Calculated properties

Formula & Symmetry & System & Theory & Remark & Result \\
\hline
tetragonal TiSiC$_2$ & P$\bar{4}$m2 & - & DFT (PBEsol) & without LO-TO splitting & highest-frequency Γ mode without LO–TO splitting 760 cm⁻¹ \\
Sn5Ge11 & Pm & +1.6% biaxial strain in the (001) plane, other dimensions held & DFT (PBEsol) & - & theoretical VBM–CBM gap 0.00 eV \\
orthorhombic SbNbO$_4$ & Pmn2$_1$ & - & SevenNet-0+D3(BJ) (machine-learned potential) & doubtful: it relaxed to a cell whose proportions differ from the given one's by over 8% & formation energy -1.97 eV/atom \\
trigonal sodium vanadium oxide Na$_3$V$_3$O$_8$ & P$\bar{3}$m1 & - & PBE+U & - & formation energy -2.37 eV/atom \\
orthorhombic AgCu$_2$Sn intermetallic & Amm2 & ε$_{biax}$ = +1.5% in the (100) plane, all other strains zero & PW91 & - & electronic DOS in a window of about ±0.2 eV centered on the Fermi energy 0.264 states/eV per atom \\
ZnIn2GeO6 & I4/m & - & MACE-MPA-0 (machine-learned potential) & - & formation energy -1.46 eV/atom \\
trigonal PtTiS$_2$Se$_2$ & P3m1 & fixed SnPtS$_2$Se$_2$ cell & PBE+D3(BJ) & doubtful: the gap is so narrow that the bands may be crossed or inverted & theoretical VBM–CBM gap 0.05 eV \\
PaIr3 & Pm-3m & +1.2% biaxial strain in the (001) plane & DFT (PBEsol) & - & electronic DOS in a window of about ±0.2 eV centered on the Fermi energy 0.478 states/eV per atom; mean Fermi speed 6.217 10⁵ m/s; ΔE vs. the undeformed cell 6.720 meV per atom; ⟨σ$_∥$⟩ (tension positive) 5.333 GPa \\
AgCu5Sn2 & Pm & - & DFT-LDA & - & volume per atom 14.2 Å³/atom \\
PbHgTe2 & P-4m2 & - & MACE-MPA-0 (machine-learned potential) & - & volume per atom 43.3 Å³/atom \\
monoclinic titanium nickel silicide Ti$_3$NiSi$_4$ & Pm & uniaxial strain ε = +0.5% along [010] & DFT (r2SCAN) & - & volume per atom 14.1 Å³/atom \\
tetragonal strontium lanthanum gallium oxide SrLaGaO$_4$ & I4mm & ε$_{biax}$ = -0.75% in the (110) plane & HSE06@PBE & - & theoretical minimum direct band gap 5.429 eV \\
rhombohedral lithium bismuth niobium oxide Li$_2$BiNbO$_6$ & R$\bar{3}$ & at 4 GPa & DFT (PBE) & - & lattice parameter a 5.210 angstrom; cell parameter along the c axis 14.31 angstrom; ρ 6.098 g/cm^3; mean nearest-neighbor separation 1.954 angstrom; minimum distance from Nb to its nearest neighbors 1.986 angstrom; longest Nb bond length in the first coordination shell 1.986 angstrom \\
monoclinic SiGe & Cm & uniaxial strain ε = -1.5% along [100] & DFT (PBEsol) & - & ΔE vs. the undeformed cell 2.632 meV per atom; uniaxial stress σ (positive in tension) -2.422 GPa \\
monoclinic tin molybdenum sulfide SnMoS$_4$ & Cm & ε$_{biax}$ = -1.5% in the (100) plane & PBE+D3(BJ) & - & longest S bond length in the first coordination shell 2.633 angstrom; relative change in the (100) interplanar spacing 1.274 % \\
tetragonal lead zinc fluoride Pb$_2$ZnF$_6$ & I4/mmm & - & HSE06@PBE & - & theoretical VBM–CBM gap 5.83 eV \\